Simulation summary

Within r²SCAN+rVV10, a Si dangling bond (backed by three O) near the interface of SiO2 on Si0.75Ge0.25(110) strained to Si (4.3 Å into the amorphous SiO2 from interface 2, total charge 0, reaction: Si-H + HF → Si-F + H2) (remark: one path at one site in one model; not checked against measurements) is found to have an energy of the reaction's starting structure, taking the isolated uncharged passivated site plus HF in vacuum as zero of -0.48 eV, a transition-state energy relative to the isolated neutral passivated site and gas-phase HF of 1.08 eV and a ΔE(∞), reactants and products each at infinite separation of -1.50 eV.